First-principles data

optB88-vdW gives Nb₂Sn₃Se₁₀ (C2/m, monoclinic) (remark: doubtful: it includes the strain energy of another functional's geometry) an enthalpy of formation of -0.5 eV/atom.
MACE-MPA-0 (machine-learned potential) gives ThCuPO (P4/nmm, tetragonal) an enthalpy of formation of -2.1 eV/atom.
DFT (LDA) gives W₂MoSiC₄ (P3m1, trigonal) (P3m1 order with 10% unlike pairs) (remark: doubtful: it includes the strain energy of another functional's geometry) an enthalpy of formation of 0.4 eV/atom.
DFT (LDA) gives ZrSe2 (R-3m) an enthalpy of formation of -1.3 eV/atom.
DFT (LDA) gives Ag₂CuIn (P3m1, trigonal) (remark: doubtful: it includes the strain energy of another functional's geometry) an enthalpy of formation of 0.1 eV/atom.
mBEEF predicts that ReFe (Pmma) (remark: doubtful: it includes the strain energy of another functional's geometry) has an enthalpy of formation of 0.1 eV/atom.
mBEEF gives HfZr₂Pd₄As₄ (Pm, monoclinic) (remark: doubtful: it includes the strain energy of another functional's geometry) an enthalpy of formation of -1.0 eV/atom.
MS2 gives Ge₇Si₂C (R3m, rhombohedral) (remark: doubtful: it includes the strain energy of another functional's geometry) an enthalpy of formation of 0.3 eV/atom.
LAK predicts that HfTaSi₂C₄ (P3m1, trigonal) has an enthalpy of formation of -0.1 eV/atom.
DFT-r2SCAN gives Gd₂Ni₈SiGe (Immm, orthorhombic) an enthalpy of formation of -0.5 eV/atom.
DFT-PBEsol predicts that La₂Mn₃ZnSi₄ (P4̄m2, tetragonal) has an enthalpy of formation of -0.5 eV/atom.
DFT-PBEsol gives Sn2Ge2SeTe3 (I4/mmm) an enthalpy of formation of -0.2 eV/atom.